Simulation summary

| Crystal | Symmetry | System | Method | Remark | Result | measured |
|---|---|---|---|---|---|---|
| hexagonal tungsten dinitride (WN₂) | P6̄m2 | - | hybrid DFT (HSE06) | - | calculated band gap 1.7 eV | - |
| Eu2VBr6 | R-3 | - | DFT (PBE) | - | density 4.16 g/cc; energy above the lowest-energy combination of other phases 36 meV/atom; cohesive energy of the solid 3.57 eV/atom | - |
| tetragonal K₃NaS₂ (potassium sodium sulfide) | P4̄m2 | - | DFT (r2SCAN) | - | formation energy from the elements -1.2 eV/atom | - |
| triclinic As1 Be1 O6 V1 | P1 | - | DFT (r2SCAN) | - | magnetic moment per atom 0.0 μB per atom | - |
| hexagonal Tc₂Be₃B (technetium beryllium boride) | P6₃/mmc | - | DFT (r2SCAN) | - | V/N 9 Å³ per atom | - |
| SrZnOS | P63mc | - | DFT (PBE) | - | V/N 20 Å³ per atom | - |
| rhombohedral Rb₃Fe₄Cl₁₂ (rubidium iron chloride) | R3̄ | - | r²SCAN+U | - | formation energy from the elements -1.5 eV/atom | - |
| rhombohedral barium hexafluorogermanate (BaGeF₆) | R3̄ | - | hybrid DFT (HSE06) | - | magnetic moment per atom 0.0 μB per atom | - |
| trigonal Rb₂Zr₂SnS₆ (rubidium zirconium tin sulfide) | P3̄1m | without spin polarization | DFT (r2SCAN) | - | formation energy from the elements -1.5 eV/atom | - |
| TlInS2-II | R-3m | - | r²SCAN+rVV10 | - | density 6.69 g/cc; energy above the lowest-energy combination of other phases -27 meV/atom; cohesive energy of the solid 3.50 eV/atom | - |
| ThSi2-type uranium disilicide | - | - | DFT (r2SCAN) | - | density 8.75 g/cc; energy above the lowest-energy combination of other phases 9 meV/atom; cohesive energy of the solid 5.34 eV/atom; Fermi-level density of states 0.81 per eV per atom | density = 8.98 g/cm³ (body-centred tetragonal, theoretical density) |
| triclinic potassium tetrafluoromanganate(III) (KMnF₄) | P1̄ | - | r²SCAN+U+rVV10 | the magnetic order is undecided | magnetic moment per atom 0.7 μB per atom | - |
| Ba2HgSb2 | Cmc21 | - | DFT (r2SCAN) | - | magnetic moment per atom 0.0 μB per atom | - |
| orthorhombic CrVO₃ (chromium vanadium oxide) | Pnma | - | r²SCAN+U | - | formation energy from the elements -2.4 eV/atom | - |
| rhombohedral Cs2 S3 Se2 Sn2 | R3 | - | r²SCAN+rVV10 | - | V/N 35 Å³ per atom | - |
| tetragonal La1 Mo1 O6 Sb1 | P4̄2₁m | - | r²SCAN+rVV10 | - | density 5.41 g/cc; energy above the lowest-energy combination of other phases 67 meV/atom; cohesive energy of the solid 5.81 eV/atom | - |